With r2SCAN+U, we obtain for monoclinic yttrium nickel aluminum fluoride (Y7Ni8AlF40) [P2] a net magnetization of 0.0 μB/atom. With DFT (r2SCAN), we obtain for monoclinic calcium indium oxide (Ca9In3O2) [C2/m] a net magnetization of 0.0 μB/atom. With DFT (r2SCAN), we obtain for monoclinic AuHf30SbC15Br29 [Cm] a net magnetization of 0.0 μB/atom. Calculations on sulvanite Cu3VS4 [P-43m] with DFT (r2SCAN) yield a net magnetization of 0.0 μB/atom. Calculations on tetragonal Li4La2BeSiO8 [P-42m] with hybrid DFT (HSE06) yield a net magnetization of 0.0 μB/atom. Calculations on trigonal TiTa6V12WS38 [P3] with DFT (r2SCAN) yield a net magnetization of 0.0 μB/atom. Calculations on monoclinic cesium aluminum tin oxide (CsAlSnO4) [P21] with DFT (r2SCAN) yield a net magnetization of 0.0 μB/atom. With DFT (r2SCAN), we obtain for monoclinic intermetallic Sr2Pt2Al [P21/c] a net magnetization of 0.0 μB/atom. Calculations on LaNi2As2 [Pnma] with DFT (r2SCAN) yield a net magnetization of 0.0 μB/atom. With DFT (r2SCAN), we obtain for tetragonal intermetallic PrAu2Ga2 [P4/nmm] (remark: 4f moments left out) a net magnetization of 0.0 μB/atom. With DFT (r2SCAN), we obtain for orthorhombic CsTlLa2Th2Ti2O12 [Pmma] a net magnetization of 0.0 μB/atom. With DFT (r2SCAN), we obtain for hexagonal intermetallic AcAl4 [P-6m2] a net magnetization of 0.0 μB/atom.